palladium metaarsenate (P-31m, trigonal) by optB88-vdW → DOS near E_F (about ±0.2 eV) 0.441 states/eV per atom
ScPd6Si2 (scandium palladium silicide) (P-62m, hexagonal) by DFT-r2SCAN → DOS near E_F (about ±0.2 eV) 0.213 states/eV per atom, shear modulus (VRH average) 36.37 GPa, isotropic Young's modulus in the Voigt–Reuss–Hill (VRH) scheme 101.4 GPa, elastic stiffness coefficient c11 225.5 GPa, elastic stiffness coefficient c12 181.9 GPa, elastic stiffness coefficient c13 130.9 GPa